Simulation summary

TASK run on H_i near the a-Al₂O₃/a-SiO₂ interface, 0.3 Å from interface 2 in a-SiO₂, bonded to 1 O for q = +1 and to 1 Al for q = -1 (remark: one site in one model; its depth differs with its charge; the same calculation in HSE06 missed its lab check) finished: defect level (+1/-1) above EV of a-Al₂O₃ = 3.08 eV